polar orthorhombic HfO₂ in #29, bromine dopant on an oxygen site, Wyckoff 4a site, coordinated by 3 Hf and 1 O, mean neighbour distance 2.21 Å; DD-RSH-CAM (remark: this charge state isn't settled); distance from the Br atom to its nearest neighbour, Hf (charge -3) 2.48 Å; displacement of the Br atom from the lattice site (charge -3) 0.32 Å; distance from the Br atom to its nearest neighbour, Hf (charge -4) 2.48 Å; displacement of the Br atom from the lattice site (charge -4) 0.31 Å; distance from the Br atom to its nearest neighbour, Hf (charge -5) 2.47 Å; displacement of the Br atom from the lattice site (charge -5) 0.24 Å
HfZrO₄ in #65, bromine dopant on an oxygen site, Wyckoff 4g, CN = 1 (Hf) + 2 (Zr), ⟨d⟩ = 2.10 Å; HSE; distance from the Br atom to its nearest neighbour, Hf (charge +1) 2.49 Å; displacement of the Br atom from the lattice site (charge +1) 0.45 Å; distance from the Br atom to its nearest neighbour, Hf (charge 0) 2.49 Å; displacement of the Br atom from the lattice site (charge 0) 0.38 Å; distance from the Br atom to its nearest neighbour, Hf (charge -1) 2.49 Å; displacement of the Br atom from the lattice site (charge -1) 0.32 Å